Computed values

r2SCAN+U gives CoFeAu2O4 (space group R-3m, no. 166) a volume of 12 Å³/atom.
r²SCAN gives MgZr3CN3 (space group Pm-3m, no. 221) a shear modulus of 179 GPa and a Young's modulus of 428 GPa.
r²SCAN gives MgWC2 (space group R-3m) a bulk modulus of 217 GPa.
PBEsol predicts that a (100) slab of HoScHg (space group Pnma, no. 62) has a work function of 2.8 eV.